[ωB97M-V/SMD//B3LYP-D4 with no outer waters] binding of Cl⁻ to [MoCl5(H2O)]⁻ in water to give [MoCl6]²⁻ and H2O (remark: this method missed its lab check; the method's mean absolute error on like measurements is 8.1 log units; a species may have a lower form): log K for binding at 25 °C = 4.8, standard Gibbs free energy of reaction at 25 °C = -27.7 kJ mol⁻¹
[B2GP-PLYP-D3(BJ)//ωB97X-D3(BJ)] the gas-phase dissociative ionization e⁻ + B(allyl)Cl2 → B(allyl)Cl⁺ + Cl + 2 e⁻ (remark: not checked against measurements): E_th (thermochemical, 0 K) = 11.74 eV
[RPBE//r2SCAN+rVV10] hydroxylated α-cristobalite SiO2(101) with 4.9 single silanols per nm², reaction O-WCl4* + SiH4 → O-WHCl3* + SiH3Cl (ligand swap with a co-reactant; following O-H* + WCl5 → O-WCl4* + HCl; the grafted W is bonded to one O and one OH of the surface), 1.63 nm² cell (remark: not checked against measurements): reactant adsorption energy (negative if bound) = 0.12 eV, overall reaction energy, from separated reactants to separated products = -0.32 eV, reaction energy from separated reactants to separated products, best site found = 0.02 eV, pre-desorption reaction energy, from separated reactants to adsorbed products = 0.11 eV, energy needed to release the adsorbed product into the gas phase = -0.42 eV
[LC-ωPBE-D3(BJ)/SMD//B3LYP-D4] the aqueous oxidation of the Si-Si bond of Si(SiH3)2(OH)-SiH3 (a cluster model of silicon) by H2O2, 3 further explicit waters, etchant at 1 mol/L, multistep oxidation (remark: this method missed its lab check; the change with temperature is unreliable): base-10 logarithm of the per-bond Eyring rate in s⁻¹ at 80 °C and an etchant concentration of 1 mol L⁻¹ = -6.5
[r2SCAN ΔSCF on r2SCAN+rVV10 geometries] pristine am-InGaZnO4 surface, surface Ga atom (bonded to 4 O, and to O of the adsorbate; 1.6 Å below the adsorbate-free surface's top heavy atom) beside reacted H2O (split into OH (on Ga and In) and H (on O)), coverage 0.86 per nm² (remark: its lab check passed, but had no case like this; one small patch, and a learned potential made the glass; other products may be lower): Ga 2p3/2 binding energy shift relative to the substrate peak = 1.03 eV, initial-state Ga 2p3/2 chemical shift referenced to the substrate signal = 0.68 eV, final-state term of ΔE_B(Ga 2p3/2) relative to the substrate peak = 0.35 eV
[PBE0-D3(BJ)//ωB97X-D3(BJ)] intermediate of the gas-phase reaction SiCl(CH3)3 + Si(NH2)4 → Si(CH3)3(NH2) + SiCl(NH2)3, singlet, whose only reacting bonds are the old Si-N and the new Si-N; second reactant: a molecular model of an amino group; surface modeled: silicon nitride (remark: not checked against measurements): enthalpy at 298 K with respect to the infinitely separated reactants = 0.8 kJ mol⁻¹
[rev-vdW-DF2] MoF4* → MoF3* + F* on the Si-terminated Mo5Si3(110) surface (remark: this method missed its lab check; the saddle is mainly another motion than the bond's breaking; further bonds break past the saddle): E_TS − E_IS, with the adsorbed reactant as initial state = 0.20 eV
[transition-state theory on r2SCAN+rVV10] amorphous HfO2 with 6.7×10¹⁴ OH/cm², reaction O-H* + Ru(EtCp)(dmpd) → O-Ru(EtCp)* + Hdmpd (Ru(EtCp)(dmpd) = (2,4-dimethylpentadienyl)(ethylcyclopentadienyl)ruthenium), 1.19 nm² cell, gas at 10 Pa (remark: this method missed its lab check on sticking probabilities; one patch of a glass that a learned potential made): log10 of the net turnover frequency in s⁻¹ at 150 °C, neglecting competing reactions = -3.8, log10 of the net turnover frequency in s⁻¹ at 250 °C, neglecting competing reactions = -2.1, log10 of the net turnover frequency in s⁻¹ at 350 °C, neglecting competing reactions = -2.1, log10 of the net turnover frequency in s⁻¹ at 450 °C, neglecting competing reactions = -2.1